Computed values

| compound | symmetry | theory | result |
|---|---|---|---|
| FePd6In | P4/mmm | r2SCAN meta-GGA | average imaginary part of the interband relative permittivity (800–2500 nm) 46 |
| cubic Cu3Mn4ThO12 | No. 204 | r2SCAN+U | ε2 at 3 eV excluding the intraband (Drude) term 3.4; ε2 at 5 eV excluding the intraband (Drude) term 5.0 |
| orthorhombic V4Cr3Ni | No. 47 | r2SCAN meta-GGA | cell volume per atom 12.6 Å^3/atom |
| orthorhombic ordered Sr1.5Ca0.5Bi | No. 72 | r2SCAN+rVV10 | mh* (∥ c) 0.62 m_0; hole effective mass along b 0.64 m_0; hole eff. mass (a direction) 0.65 m_0 |
| WO2IBr | Cc | HSE06 hybrid DFT | computed band gap 0.99 eV |
| triclinic Ba2MgMo4O10(SeO3)4 | No. 1 | r2SCAN+U | C45 0.3 GPa; C46 0.3 GPa; C56 0.9 GPa |
| cubic Pd2NiAl | No. 225 | r2SCAN meta-GGA | Bader partial charge averaged over Pd sites -1.01 e; Bader partial charge averaged over Ni sites 0.12 e; Bader partial charge averaged over Al sites 1.90 e |
| triclinic Sr3LaTi2O8 | No. 1 | HSE06 hybrid DFT | max. abs. magnetic moment per Ti atom (within atomic spheres) 0.59 μB |
| orthorhombic Y3SiSe2 | No. 71 | r2SCAN meta-GGA | ε2 at 0.5 eV excluding the intraband (Drude) term 4.2; ε2 at 0.75 eV excluding the intraband (Drude) term 1.3; ε2 at 1 eV excluding the intraband (Drude) term 1.1; ε2 at 1.25 eV excluding the intraband (Drude) term 3.5; ε2 at 1.5 eV excluding the intraband (Drude) term 3.4; ε2 at 2 eV excluding the intraband (Drude) term 7.4 |
| monoclinic RbRh(SO4)2 | No. 12 | r2SCAN meta-GGA | electric field gradient (EFG) Vzz at sulfur nuclei -2.58 ×10²¹ V/m²; asymmetry parameter of the electric field gradient at S 0.26; magnitude of the S quadrupole coupling constant 4.33 MHz; frequency of the uppermost S NQR line 2.19 MHz |
| orthorhombic Y2Te5 | No. 63 | r2SCAN+rVV10 | L* value 65; CIELAB a* (+ red, − green) 23; color parameter b* 1; CIELAB chroma C* 23 |
| monoclinic AgIr3O9 | No. 11 | r2SCAN meta-GGA | ρλ along the worst axis 61.5 ×10⁻¹⁶ Ω m² |
| tetragonal Sr6AgZn | No. 139 | r2SCAN meta-GGA | shortest Sr–Ag bond length 3.40 Å; shortest Sr–Zn bond length 3.40 Å; shortest Sr–Sr distance 3.73 Å |
| orthorhombic Sc4GaS2 | No. 63 | r2SCAN meta-GGA | DOS at the Fermi level 0.63 per eV per atom |
| rhombohedral FrBe2(BO3)F2 | No. 155 | r2SCAN meta-GGA | magnitude of the O quadrupole coupling constant 3.78 MHz; frequency of the uppermost O NQR line 1.07 MHz; electric field gradient (EFG) Vzz at fluorine nuclei 5.56 ×10²¹ V/m²; asymmetry parameter of the electric field gradient at F 0.00 |
| orthorhombic Ni8Sn2Ge | No. 71 | r2SCAN meta-GGA | computed band gap 0.00 eV |
| SrEuCl2F2 | P4mm | r2SCAN shifted to the HSE06 gap | refractive index extrapolated to infinite wavelength 1.70; high-frequency relative permittivity 2.90; index of refraction at 589 nm 1.73; long-wavelength refractive-index anisotropy 0.027; birefringence at a wavelength of 589 nm 0.032; Abbe's number 38 |
| monoclinic In4Sn5 | No. 12 | r2SCAN meta-GGA | shortest Sn–Sn distance 2.96 Å; shortest In–Sn bond length 3.01 Å |
| orthorhombic CdBe2Se3 | No. 43 | r2SCAN meta-GGA | shortest Be–Se bond length 2.21 Å; shortest Cd–Se bond length 2.60 Å |
| monoclinic CrSe3 | No. 11 | r2SCAN+rVV10 | C11 36.4 GPa; C12 9.9 GPa; C13 18.6 GPa; C22 123 GPa; C23 11.8 GPa; C33 28.5 GPa |
| tetragonal ZnP4 | No. 92 | r2SCAN meta-GGA | E(VB) − E(VB−1) 0.00 eV |
| tetragonal Sn5PSe4 | No. 139 | r2SCAN+rVV10 | electric field gradient (EFG) Vzz at phosphorus nuclei -1.13 ×10²¹ V/m²; asymmetry parameter of the electric field gradient at P 0.00 |
| NaBeMnSe3 | Cmcm | r2SCAN meta-GGA | average Bader volume per Na atom 10.2 Å3; average Bader volume per Be atom 2.3 Å3; average Bader volume per Mn atom 11.2 Å3; average Bader volume per Se atom 33.8 Å3 |
| triclinic SrHf7O15 | No. 2 | r2SCAN meta-GGA | bulk modulus B 159 GPa |